AlMn (101) surface (#123), 6.4-Å-thick slab by GGA-PBEsol → theoretical electronic band gap 0.0 eV
Pt2AgSe3 (P-3m1) by LDA → theoretical highest occupied to lowest unoccupied eigenvalue gap 0.000 eV